Computed values

Q: What does HSE06 on r²SCAN geometries give for a Ga atom (bonded to 4 O at 1.81 to 1.90 Å) in a-InGaZnO4 obtained at a quenching rate of 3 K ps⁻¹ (defect-free, melt-quenched sample 4) (remark: such values missed their lab check; a learned potential made the glass; the sign means little, as η is near 1)?
A: The quadrupole coupling C_Q of ⁷¹Ga is -26.3 MHz.